Simulation summary

Compound	Case	Theory	Remark	Result
bare W(110) surface	reaction Ru(EtCp)2 → C14H17Ru* + H* (by C-H scission; Ru(EtCp)2 = bis(ethylcyclopentadienyl)ruthenium) at a full inhibitor layer of aniline (bound by aniline → C6H6N* + ½ H2; 2.7 per nm²), 10 Pa gas pressure, 1.48 nm² cell	transition-state theory on rev-vdW-DF2//r2SCAN+rVV10	not checked against measurements; the inhibitors move aside, over an unknown barrier; with estimated vibrations	activation energy of the reaction from the adsorbed state, from the local Arrhenius slope at 250 °C 1.25 eV; log10 of the rate constant from the adsorbed state in s⁻¹ at 250 °C 0.5; log10 of the reverse rate constant in s⁻¹ at 250 °C 4.0; log10 of the reaction probability at 250 °C -10.4
bare (100) face of TiN	reaction Si2Cl6 → Si(SiCl3)Cl2* + Cl* at a full inhibitor layer of butanethiol (bound by BuSH → C4H9S* + ½ H2; 5.6 per nm²), less one molecule per cell,, 10 Pa gas pressure, 1.78 nm² cell	transition-state theory on optB88-vdW//r2SCAN+rVV10	not checked against measurements; from a constrained structure, not a true saddle; the inhibitors move aside, over an unknown barrier; the reference layer relaxed to a lower form; the top may be a constrained point on the way into the layer; with estimated vibrations	activation energy of the reaction from the adsorbed state, from the local Arrhenius slope at 400 °C 1.31 eV; log10 of the rate constant from the adsorbed state in s⁻¹ at 400 °C 2.0; log10(forward TOF / s⁻¹) at 400 °C, without the back reaction -7.2
m-HfO2(-111) with surface hydroxyls present as bridging OH (2.3 nm⁻²) and terminal OH (2.3 nm⁻²)	reaction [C6H6N]* + HfCl4 → Cl* + [C6H6N]HfCl3 at a full inhibitor layer of aniline (bound by aniline + OH* → C6H6N* + H2O; 4.6 per nm²), less one molecule per cell,, 10 Pa gas pressure, 1.31 nm² cell	transition-state theory on optB88-vdW//r2SCAN+rVV10	not checked against measurements; from a constrained structure, not a true saddle; the top may be a constrained point on the way into the layer; with estimated vibrations	activation energy of the reaction from the adsorbed state, from the local Arrhenius slope at 250 °C 0.62 eV; log10 of the rate constant from the adsorbed state in s⁻¹ at 250 °C 7.1; log10 of the reverse rate constant in s⁻¹ at 250 °C 9.4; log10 of the reaction probability at 250 °C -4.9
bare Ru(0001) surface	reaction Ru(EtCp)2 → C14H17Ru* + H* (by C-H scission; Ru(EtCp)2 = bis(ethylcyclopentadienyl)ruthenium) at a full inhibitor layer of benzenethiol (bound by PhSH → C6H5S* + ½ H2; 1.9 per nm²), less one molecule per cell,, 10 Pa gas pressure, 1.57 nm² cell	transition-state theory on r2SCAN+rVV10	not checked against measurements; an unconfirmed saddle; the inhibitors move aside, over an unknown barrier; with estimated vibrations	activation energy of the reaction from the adsorbed state, from the local Arrhenius slope at 250 °C 0.68 eV; log10 of the attempt frequency for reaction from the adsorbed state in s⁻¹ at 250 °C 13.1; log10 of the rate constant from the adsorbed state in s⁻¹ at 250 °C 6.6; log10 of the reverse rate constant in s⁻¹ at 250 °C 6.3; log10 of the reaction probability at 250 °C 0.0
bare Cu(111) surface	reaction HfCl4 → HfCl3* + Cl* at a full inhibitor layer of 1,3-diisopropylimidazol-2-ylidene (bound by IiPr → IiPr*; 1.3 per nm²), less one molecule per cell,, 10 Pa gas pressure, 1.48 nm² cell	transition-state theory on optB88-vdW//r2SCAN+rVV10	not checked against measurements; with estimated vibrations	activation energy of the reaction from the adsorbed state, from the local Arrhenius slope at 250 °C 0.25 eV; log10 of the rate constant from the adsorbed state in s⁻¹ at 250 °C 10.7; log10 of the reverse rate constant in s⁻¹ at 250 °C 11.5; log10(forward TOF / s⁻¹) at 250 °C, without the back reaction 4.1
amorphous SiO2 film surface with an areal OH density of 4.1/nm²	reaction O-H* + SiH2I2 → O-SiH2I* + HI at a full inhibitor layer of (dimethylamino)trimethylsilane (bound by SiMe3(NMe2) + H* → SiC3H9* + C2H7N; 2.8 per nm²), less one molecule per cell,, 10 Pa gas pressure, 1.45 nm² cell	transition-state theory on HSE06-D3(BJ)//r2SCAN+rVV10	not checked against measurements; from a constrained structure, not a true saddle; one patch of a glass that a learned potential made; the slab has a lower form; with estimated vibrations	activation energy of the reaction from the adsorbed state, from the local Arrhenius slope at 400 °C 0.90 eV; log10 of the rate constant from the adsorbed state in s⁻¹ at 400 °C 5.3; log10 of the reverse rate constant in s⁻¹ at 400 °C 5.4; log10 of the reaction probability at 400 °C -7.4